First-principles data

We ran r²SCAN on the (11-20) surface of PtNiAl3 in P3m1 (4.1 Å film) and found that its computed band-gap energy is 0.00 eV. When monoclinic AlPO<sub>4</sub> in #4 is calculated with HSE, the computed band-gap energy is 7.29 eV. Measurements on AlPO4 (phase not stated) find an optical gap of 8.1 eV. We ran HSE on tetragonal SnHfSi<sub>2</sub>O<sub>8</sub> in #119 and found that its computed band-gap energy is 4.64 eV. When the wurtzite AlP(10-10) surface in #186 (16.7 Å film) is calculated with PBE0@PBE, the computed band-gap energy is 3.21 eV. In the lab, bulk AlP (zincblende, F-43m) shows a band gap of 2.41 eV (300 K, indirect). We ran DFT-LDA on the orthorhombic CuW(001) surface in #67 (8.0 Å film) and found that its computed band-gap energy is 0.00 eV. When monoclinic Bi<sub>2</sub>AuAgK<sub>4</sub> in #12 is calculated with GGA-PBEsol, the computed band-gap energy is 0.75 eV. When tetragonal LaBC in #107 is calculated with GGA-PBEsol, the computed band-gap energy is 0.00 eV. When the (001) surface of Al in Fm-3m (18.1 Å film) is calculated with r2SCAN+D3(BJ), the computed band-gap energy is 0.00 eV. In experiments on bulk Al (Fm-3m), the band gap is 0 eV (a metal, no gap). We ran GGA-PBE on trigonal Co<sub>2</sub>FeSi<sub>6</sub> in #164 and found that its computed band-gap energy is 0.00 eV. We ran GGA-PBE on rhombohedral Mg<sub>6</sub>P<sub>3</sub>BrCl<sub>2</sub> in #155 and found that its computed band-gap energy is 0.66 eV. We ran PBE+D3 on rhombohedral SnP<sub>3</sub> in #166 and found that its computed band-gap energy is 0.00 eV. We ran GGA-PBEsol on trigonal Ge<sub>3</sub>Si<sub>2</sub>C<sub>3</sub> in #156 and found that its computed band-gap energy is 0.00 eV.